{"compound": "an isolated pair of neutral V and Rb atoms", "system": "lowest electronic state found, head-on collision, by centre-of-mass energy", "method": "scalar-relativistic Hartree-Fock", "remark": "not checked against measurements", "closest-approach distance at 3000 eV [angstrom]": 0.3901}
{"compound": "amorphous oxide of In and Ga in the atomic ratio 1:1", "system": "In atom (bonded to 6 O at 2.08 to 2.35 Å), pristine, quenched model 4", "method": "HSE06 on r²SCAN geometries", "remark": "such values missed their lab check, which had only other elements; a learned potential made the glass; the sign means little, as η is near 1", "¹¹⁵In NQCC (C_Q) [MHz]": -171}
{"compound": "O-precovered Ru(0001) (0.25 ML, hcp sites, 2×2)", "system": "C atom (bonded to N and 3 C) of intact adsorbed tBuNH2, surface coverage 0.99 nm⁻²", "method": "r²SCAN on r²SCAN+rVV10 geometries", "remark": "the hole is probably overscreened in this small cell", "Bader charge on C in the core-hole state, including the charge of the hole [e]": -0.71, "number of electrons gained by the adsorbate on core-hole formation from Bader analysis, which overestimates the charge transfer": 0.32}
{"compound": "clean Si(001)-(2×1)", "system": "reaction SnH4(g) → SnH3* + H* (dissociative adsorption; SnH3 goes to the Ge atom and H to the Si atom) at the two atoms of one dimer (bare Si and bare Ge), 2.36 nm² surface cell", "method": "transition-state theory on HSE06-D3(BJ)//r²SCAN+rVV10", "remark": "r2SCAN+rVV10 missed its lab check on barriers; a barrierless path may exist", "log10 k (s⁻¹) for barrier crossing from the adsorbed state, 400 °C": 11.6, "log10 k (s⁻¹) for barrier crossing from the adsorbed state, 600 °C": 11.7, "log10 k (s⁻¹) for barrier crossing from the adsorbed state, 800 °C": 11.8, "log10 k (s⁻¹) for barrier crossing from the adsorbed state, 1000 °C": 11.8}
{"compound": "the reaction Ta(NH2)Cl3* → TaCl3* + NH2* on N-terminated ε-TaN(10-11)", "method": "harmonic transition-state theory on optB88-vdW//rev-vdW-DF2", "remark": "the same calculation in rev-vdW-DF2 missed its lab check on barriers", "log₁₀ of the forward rate constant k_f (s⁻¹) at 200 °C": 8.3, "log₁₀ of the forward rate constant k_f (s⁻¹) at 300 °C": 9.1, "log₁₀ of the forward rate constant k_f (s⁻¹) at 400 °C": 9.8, "base-10 logarithm of the per-site reverse rate constant in s⁻¹ at 300 °C and unit coverages": 4.6}
{"compound": "α-cristobalite SiO2(101) with 4.9 single silanols per nm²", "system": "reaction O-H* + SiMe2(NMe2)2 → O-SiMe(NMe2)2* + CH4 (first ligand exchange), 1.63 nm² cell", "method": "r²SCAN+rVV10", "remark": "not checked against measurements", "E_ads before reaction (negative = bound) [eV]": -0.98, "E(separated products) − E(separated reactants) [eV]": -1.97, "reaction energy ΔE, separated reactants → separated products, at the most favorable site found [eV]": -2.10, "energy change from separated reactants to products still adsorbed on the surface [eV]": -2.14, "E_des of the gaseous product [eV]": 0.18}
{"compound": "ceria (CeO2)", "space_group": "Fm-3m", "system": "interstitial W, with the pure elements as reservoirs", "method": "rev-vdW-DF2 with HSE06 band edges", "remark": "a lower state may be missing; not checked against measurements", "formation energy ΔE_f with the Fermi level at the center of the bandgap [eV]": -0.45, "most stable charge state with the Fermi level at midgap [e]": 2}
{"compound": "outward diffusion of O at the ferromagnetic Co(0001) surface", "system": "2.1 O/nm², subsurface (≤ 2.15 Å deep) → surface, most stable site of each", "method": "rev-vdW-DF2", "overall activation energy (no ZPE) [eV]": 0.04, "zero-point energy correction to the barrier [eV]": -0.01, "preexponential factor A at 300 °C [s⁻¹]": 5.9e+12}
{"compound": "polar orthorhombic (Pca21) ZrO2 with La on 6.25% of the cation sites and compensating vacancies on 1.56% of the O sites, with the dopants filling adjacent cation planes in turn, normal to the polar phase's c axis", "system": "stress-free, Zr30La2O63 cell, single domain, axis 1 the long one and 3 along the polarization as counted from fluorite", "method": "r²SCAN+rVV10", "remark": "not checked against measurements", "elastic constant C44 [GPa]": 80, "elastic constant C55 [GPa]": 80, "elastic constant C66 [GPa]": 111}
{"compound": "Ce-substituted Pca2₁ HfO2, 18.8% of cation sites", "system": "unstressed, one Hf26Ce6O64 special quasi-random structure, single-domain, long axis labelled 1, positive 3 along the polarization relative to the fluorite parent phase", "method": "hybrid DFT (HSE06)", "remark": "not checked against measurements", "elastic constant C44 [GPa]": 87, "elastic constant C55 [GPa]": 72, "elastic constant C66 [GPa]": 109}
{"compound": "zinc monoselenide", "system": "W substituting for Zn", "method": "DD-RSH-CAM", "remark": "spin-orbit coupling matters here, and is left out; less sure for a partly filled d or f shell", "(+/2+) CTL above the VBM [eV]": 1.35, "(+/2+) CTL below the CBM [eV]": 1.73, "(0/+) CTL above the VBM [eV]": 2.15, "(0/+) CTL below the CBM [eV]": 0.93}
{"compound": "amorphous Al2O3 with a surface F density of 7.2 nm⁻²", "system": "reaction HfCl4 → HfCl3* + Cl*, 1.11 nm² supercell", "method": "ωB97M-V//r²SCAN+rVV10", "remark": "r2SCAN+rVV10 missed its lab check on barriers; an unconfirmed saddle; includes a rearrangement of the surface; one patch of a glass that a learned potential made; the slab has a lower form", "transition-state energy relative to the adsorbed state [eV]": 0.23}
{"compound": "cleavage of chlorine from surface-bound AlH3Cl, with AlH3 and Cl both staying adsorbed, on Al3Ti(110) terminated by aluminum", "method": "harmonic transition-state theory on RPBE//rev-vdW-DF2", "log₁₀ of the forward rate constant k_f (s⁻¹) at 200 °C": 9.1, "log₁₀ of the forward rate constant k_f (s⁻¹) at 300 °C": 9.7, "log₁₀ of the forward rate constant k_f (s⁻¹) at 400 °C": 10.2, "base-10 logarithm of the per-site reverse rate constant in s⁻¹ at 300 °C and unit coverages": 10.6}
{"compound": "a-InGaZnO (In:Ga:Zn = 1:4:1)", "system": "O atom (of a hydroxyl; neighbours Ga at 1.87 Å (which has 4 O), Ga at 2.11 Å (6 O), Ga at 2.22 Å (5 O); H at 1.008 Å; 1.01 Å from the defect) at an O vacancy holding two H (charge +2; as one H on metal and a hydroxyl; the missing O was bonded to 1 In and 2 Ga; nearest metals Ga at 1.6 Å, Ga at 2.0 Å, In at 2.6 Å, Ga at 3.2 Å and Ga at 3.3 Å)", "method": "DFT (r2SCAN)", "remark": "not checked against measurements; a learned potential made the glass; without the cell's charged background, about 0.2 eV higher per unit of positive charge; with the core hole its sign may differ", "initial-state chemical shift of the O 1s binding energy from its mean in the defect-free film [eV]": 0.78, "initial-state O 1s core-level binding energy shift relative to the same atom in the defect-free structure [eV]": 1.31}
{"compound": "one additional Al atom in an amorphous SiOₓ network with x = 1.5", "system": "E_F at midgap", "method": "DD-PBE0 on r²SCAN geometries", "remark": "not checked against measurements; the glass is a bond-switching model; no lower charge was tried", "minimum-energy charge state q [e]": 0.00}
{"compound": "bare Ir(111)", "system": "reaction SiMe3(NMe2) → SiMe3* + NMe2* (SiMe3(NMe2) = (dimethylamino)trimethylsilane), 1.02 nm² cell, gas at 10 Pa", "method": "transition-state theory on rev-vdW-DF2//r²SCAN+rVV10", "remark": "this method missed its lab check on sticking probabilities; a structure isn't fully relaxed; with estimated vibrations", "log k (base 10, k in s⁻¹) for the surface reaction from the adsorbed state at 250 °C": 2.0}